First-principles data

Formula & Symmetry & Case & Method & BE relative to the VBM [eV] & XPS chemical shift [eV] & Initial-state shift [eV] & Screening contribution to the core-level shift [eV] \\
\hline
BiGaO3 & Pcca & Ga 2p core level, reference: gallium, in space group 64 & DFT-r2SCAN & 1115.75 & -0.65 & -2.58 & 1.93 \\